| formula | space group | system | method | volume [Å3/atom] |
|---|---|---|---|---|
| tetragonal ordered PbMgS0.5Se1.5 | P4mm | -1.5% equibiaxial strain in (110) | DFT-r2SCAN | 24.2 |
| trigonal In2AlN2As | P3m1 | -2% equibiaxial strain in (0001) | PET-OMat-S (machine-learned potential) | 17.6 |